Calculated properties

formula & symmetry & lab value & method & remark & formation energy [eV atom⁻¹] \\
\hline
Ir5Ta & Cmmm, #65 & - & DFT-LDA & doubtful: it includes the strain energy of another functional's geometry & -0.41 \\
strontium selenate & I41/amd, #141 & SrSeO4 (P21/c): formation enthalpy -1143 kJ/mol (298 K) & DFT (PBEsol) & - & -1.74 \\
MgCdHg2Te4 & Pm & - & r²SCAN+D3(BJ)-ATM & - & -0.47 \\
Au3ScY2O6 & C2/m, #12 & - & DFT (PBEsol) & - & -2.26 \\